Calculated properties

compound; symmetry; system; functional; remark; result
rhombohedral perovskite-structured LaAlO3(10−14) covered by Ta(110); -; -; r2SCAN+rVV10; this method failed a lab check: a work of adhesion's change between two substrates; "interfacial cleavage energy 2.05 J m⁻²; Wad (capped at 2γ_metal) 2.05 J m⁻²; contact angle 106 °"
PtTe2/HfNI van der Waals heterostructure; -; -; r2SCAN+rVV10; -; "binding energy between the layers 14.4 meV/Å^2; interlayer distance 3.86 Å; interface dipole 0.136 eV"
Fm-3m Pd(111) on P63/mmc Ti(10-10); -; -; r2SCAN+rVV10; -; "work of separation (WoS) 5.52 J m⁻²; shortest interatomic distance across the interface 2.46 Å; contact potential difference V_CPD 1.30 eV"
Ag2SiO3(010) (P212121)/SnO2(100) (P42/mnm) stack; -; -; r2SCAN+rVV10 with HSE06 band edges; -; "valence band offset Ev(Ag2SiO3) − Ev(SnO2) 1.83 eV; conduction band offset Ec(Ag2SiO3) − Ec(SnO2) 0.993 eV"
Pbcn W2C(010) on R-3c AlF3(01-12); -; -; r2SCAN+rVV10 with HSE06 band edges; this method failed a lab check: a barrier's change between two metals on one substrate; "Schottky barrier height for electrons 3.37 eV; Schottky barrier height for holes 7.37 eV"
AgAuF4(100) (I4/mcm)/Si(100) (Fd-3m) stack; -; -; r2SCAN+rVV10 with HSE06 band edges; -; "valence band offset Ev(AgAuF4) − Ev(Si) -1.44 eV; conduction band offset Ec(AgAuF4) − Ec(Si) -0.253 eV"
MgSb2O6(001) (P42/mnm) on Si(111) (Fd-3m); -; -; r2SCAN+rVV10; -; "work of separation (WoS) 3.55 J m⁻²; shortest interatomic distance across the interface 1.67 Å; interface dipole 0.289 eV"
TaO2(110) (P42/mnm)/CdS(10-10) (P63mc); -; -; r2SCAN+rVV10 with HSE06 band edges; this method failed a lab check: a barrier's change between two metals on one substrate; "Schottky barrier height for electrons -0.0653 eV; Schottky barrier height for holes 2.26 eV"
ZnMgSe (Zn content 75%)/Ge interface, pseudomorphic on AlAs(110); -; -; HSE06+SOC; this method failed a lab check: barrier for electrons; conduction band offset Ec(Ge) − Ec(Zn0.75Mg0.25Se) -0.148 eV
CaO3; Aea2; -; hybrid DFT (HSE06); -; theoretical smallest direct gap 4.67 eV
Na(110) (Im-3m) on TiO2(101) (I41/amd); -; -; r2SCAN+rVV10; this method failed a lab check: work of separation; work of separation (WoS) 1.28 J m⁻²
R-3m PdCoO2(01-12) on F-43m GaN(110); -; -; r2SCAN+rVV10 with HSE06 band edges; this method failed a lab check: a barrier's change between two metals on one substrate; "Schottky barrier height for electrons 1.12 eV; Schottky barrier height for holes 1.88 eV"
amorphous Sc0.6Si0.4O1.46N0.16 on GaN; -; -; r2SCAN with hybrid band edges; "a learned potential made the glass; this method failed a lab check: barrier for electrons"; conduction band offset (Sc0.6Si0.4O1.46N0.16 relative to GaN) 2.52 eV
SrZr0.25Ge0.75O3/SrTiO3 interface, pseudomorphic on Sr0.5Pb0.5TiO3(001); -; -; a dielectric-dependent hybrid+SOC; this method failed a lab check: barrier for electrons; conduction band offset Ec(SrTiO3) − Ec(SrZr0.25Ge0.75O3) -0.947 eV
In0.1875Al0.125Ga0.6875As0.1875P0.8125/Al0.4375Ga0.5625As0.8125P0.1875 interface, pseudomorphic on GaAs(001); -; -; HSE06+SOC; -; "conduction band offset Ec(Al0.4375Ga0.5625As0.8125P0.1875) − Ec(In0.1875Al0.125Ga0.6875As0.1875P0.8125) 0.0464 eV; valence band offset Ev(In0.1875Al0.125Ga0.6875As0.1875P0.8125) − Ev(Al0.4375Ga0.5625As0.8125P0.1875) -0.0503 eV; theoretical band gap Eg of In0.1875Al0.125Ga0.6875As0.1875P0.8125 1.91 eV; theoretical band gap Eg of Al0.4375Ga0.5625As0.8125P0.1875 1.91 eV"
Pm-3m Ca3PN(110) on I-42d CuGaS2(101); -; -; r2SCAN+rVV10 with HSE06 band edges; -; "valence band offset Ev(Ca3PN) − Ev(CuGaS2) 1.61 eV; conduction band offset Ec(Ca3PN) − Ec(CuGaS2) 1.05 eV"
NbIr(101) (P4/mmm) on HgCdO2(11-1) (C2/m); -; -; r2SCAN+rVV10; this method failed a lab check: work of separation; work of separation (WoS) 3.36 J m⁻²
CaHI(001) (P4/nmm)/Si(100) (Fd-3m) stack; -; -; r2SCAN+rVV10 with HSE06 band edges; -; "valence band offset Ev(CaHI) − Ev(Si) -1.26 eV; conduction band offset Ec(CaHI) − Ec(Si) 1.54 eV"
MgAu(111) (Pm-3m) on YSF(0001) (P63/mmc); -; -; r2SCAN+rVV10; this method failed a lab check: work of separation; work of separation (WoS) 0.879 J m⁻²
Hf3AlN(001) (Cmcm) on Cu6Sn5(110) (C2/c); -; -; r2SCAN+rVV10; -; "work of separation (WoS) 2.74 J m⁻²; shortest interatomic distance across the interface 2.39 Å; contact potential difference V_CPD -0.437 eV"
LaPd3(100) (Pm-3m) on AlF3(11-20) (R-3c); -; -; r2SCAN+rVV10; -; "shortest interatomic distance across the interface 2.37 Å; interface dipole -2.90 eV"
Cu3NbSe4(110) (P-43m) on ThO2(110) (Fm-3m); -; -; r2SCAN+rVV10; -; "work of separation (WoS) 0.918 J m⁻²; shortest interatomic distance across the interface 1.88 Å; interface dipole 1.34 eV"
NiB(010) (Cmcm)/ZnGeAs2(100) (I-42d); -; -; r2SCAN+rVV10 with HSE06 band edges; this method failed a lab check: a barrier's change between two metals on one substrate; "Schottky barrier height for electrons 0.686 eV; Schottky barrier height for holes 0.335 eV"
LaTaO4(100) (P21/c)/Cu3VSe4(110) (P-43m) stack; -; -; r2SCAN+rVV10 with HSE06 band edges; -; "valence band offset Ev(LaTaO4) − Ev(Cu3VSe4) -2.48 eV; conduction band offset Ec(LaTaO4) − Ec(Cu3VSe4) 0.825 eV"
amorphous HfO2 with an AlSi3 metal gate; -; -; DFT (r2SCAN); a learned potential made the glass; "electrode work function (WF) after interface cleavage 4.37 eV; ideal work of separation with unrelaxed surfaces 2.40 J m⁻²"
NbN(100) (Fm-3m) on KMgF3(100) (Pm-3m); -; -; r2SCAN+rVV10; this method failed a lab check: work of separation; work of separation (WoS) 0.627 J m⁻²
MnIr(101) (P4/mmm)/La2Si2O7(001) (P21/c); -; -; r2SCAN+rVV10 with HSE06 band edges; this method failed a lab check: a barrier's change between two metals on one substrate; "Schottky barrier height for electrons 3.05 eV; Schottky barrier height for holes 3.90 eV"
Cd2Sn2As3N; C2; (110) surface; DFT (r2SCAN); -; surface energy 0.60 J m⁻²
P63/mmc Be(0001) on F-43m GaAs(111)A, fit 3; -; -; r2SCAN+rVV10; -; "shortest interatomic distance across the interface 2.08 Å; interface dipole 0.420 eV"
BaZrN2(001) (P4/nmm) on Na2PtO2(010) (Immm); -; -; r2SCAN+rVV10; -; "work of separation (WoS) 0.694 J m⁻²; shortest interatomic distance across the interface 2.72 Å; interface dipole -0.499 eV"
TlBiS2(01-12) (R-3m) on NaInSe2(10-14) (R-3m), coincidence cell 2; -; -; r2SCAN+rVV10; -; "work of separation (WoS) 0.583 J m⁻²; shortest interatomic distance across the interface 2.57 Å; interface dipole 0.385 eV"
HgCdS (Hg content 50%)/InP interface, pseudomorphic on InP(110); -; -; HSE06+SOC; -; "valence band offset Ev(Hg0.5Cd0.5S) − Ev(InP) -0.413 eV; theoretical band gap Eg of Hg0.5Cd0.5S 1.16 eV; theoretical band gap Eg of InP 1.38 eV"